Simulation summary

hcp Zn in P6₃/mmc by r²SCAN+D4 (remark: the same as without the splitting, since it has no polar mode) -> highest Γ-point phonon frequency including LO-TO splitting 161 cm⁻¹
TiS₃ in P2₁/m by r²SCAN+D3 -> highest Γ-point phonon frequency including LO-TO splitting 573 cm⁻¹
sulvanite (Cu₃VS₄) by PBEsol -> highest Γ-point phonon frequency including LO-TO splitting 457 cm⁻¹
Aurivillius-phase SrBi₂Nb₂O₉ in Cmc2₁ by r2SCAN -> highest Γ-point phonon frequency including LO-TO splitting 885 cm⁻¹
β-Mg₂Si by PBE -> highest Γ-point phonon frequency including LO-TO splitting 335 cm⁻¹, longitudinal optical phonon frequency at the Γ point 335 cm⁻¹ [experimental value: zone-centre LO phonon = 350 cm⁻¹ (300 K, free-carrier Drude term subtracted, dispersive Fourier reflection spectroscopy)]
eskolaite (Cr₂O₃) by BLYP -> highest Γ-point phonon frequency including LO-TO splitting 624 cm⁻¹
MgFe2O4 in Imma by rev-vdW-DF2 (remark: the same as without the splitting, since it is a metal in rev-vdW-DF2) -> highest Γ-point phonon frequency including LO-TO splitting 617 cm⁻¹
rock-salt KF by PBEsol -> highest Γ-point phonon frequency including LO-TO splitting 314 cm⁻¹, longitudinal optical phonon frequency at the Γ point 314 cm⁻¹ [experimental value: zone-centre LO phonon = 330 cm⁻¹]
AlN by BLYP -> highest Γ-point phonon frequency including LO-TO splitting 878 cm⁻¹ [experimental value: zone-centre LO phonon = 916 cm⁻¹ (wurtzite, E1)]
312 MAX phase Ti₃GeC₂ by r²SCAN+D4 (remark: the same as without the splitting, since it is a metal in r²SCAN+D4) -> highest Γ-point phonon frequency including LO-TO splitting 681 cm⁻¹
magnetite (Fe₃O₄) by PBE+U -> highest Γ-point phonon frequency including LO-TO splitting 632 cm⁻¹
rock-salt CaS in Fm-3m by HSEsol -> highest Γ-point phonon frequency including LO-TO splitting 356 cm⁻¹, longitudinal optical phonon frequency at the Γ point 356 cm⁻¹ [experimental value: zone-centre LO phonon = 342 cm⁻¹]
berndtite (SnS₂) in P-3m1 by HSEsol -> highest Γ-point phonon frequency including LO-TO splitting 371 cm⁻¹
rock-salt LaS by HSE06 (remark: the same as without the splitting, since it is a metal in HSE06) -> highest Γ-point phonon frequency including LO-TO splitting 264 cm⁻¹
AlTi4N3 in P63/mmc by vdW-DF2 (remark: the same as without the splitting, since it is a metal in vdW-DF2) -> highest Γ-point phonon frequency including LO-TO splitting 557 cm⁻¹
3C-SiC in F-43m by r2SCAN -> highest Γ-point phonon frequency including LO-TO splitting 976 cm⁻¹, longitudinal optical phonon frequency at the Γ point 976 cm⁻¹ [experimental value: zone-centre LO phonon = 972.7 cm⁻¹ (3C, single crystal, 298 K, zero-pressure value of fit to pressure-dependent data, Raman scattering)]
rock-salt NaBr in Fm-3m by HSE06+D3 -> highest Γ-point phonon frequency including LO-TO splitting 221 cm⁻¹, longitudinal optical phonon frequency at the Γ point 221 cm⁻¹ [experimental value: zone-centre LO phonon = 201 cm⁻¹ (at 77 or 295 K)]
xenotime HoPO₄ by PBE+D3 -> highest Γ-point phonon frequency including LO-TO splitting 1154 cm⁻¹
rock-salt MgS by revPBE+D3 -> highest Γ-point phonon frequency including LO-TO splitting 420 cm⁻¹, longitudinal optical phonon frequency at the Γ point 420 cm⁻¹ [experimental value: zone-centre LO phonon = 430 cm⁻¹ (NaCl type)]
rock-salt NaCl in Fm-3m by r2SCAN -> highest Γ-point phonon frequency including LO-TO splitting 260 cm⁻¹, longitudinal optical phonon frequency at the Γ point 260 cm⁻¹ [experimental value: zone-centre LO phonon = 265 cm⁻¹ (derived from TO frequency and measured dielectric constants, Lyddane-Sachs-Teller relation)]
rock-salt SrS in Fm-3m by revPBE+D3 -> highest Γ-point phonon frequency including LO-TO splitting 291 cm⁻¹, longitudinal optical phonon frequency at the Γ point 291 cm⁻¹ [experimental value: zone-centre LO phonon = 284 cm⁻¹ (NaCl type)]
cubic ZrO₂ in Fm-3m by revPBE -> highest Γ-point phonon frequency including LO-TO splitting 624 cm⁻¹, longitudinal optical phonon frequency at the Γ point 624 cm⁻¹ [experimental value: zone-centre LO phonon = 680 cm⁻¹ (fluorite)]
spinel ZnGa₂O₄ in Fd-3m by r²SCAN+D4 -> highest Γ-point phonon frequency including LO-TO splitting 717 cm⁻¹
B1 PbSe by PBE+D3 -> highest Γ-point phonon frequency including LO-TO splitting 137 cm⁻¹, longitudinal optical phonon frequency at the Γ point 137 cm⁻¹ [experimental value: zone-centre LO phonon = 133 cm⁻¹ (NaCl type, 300 K)]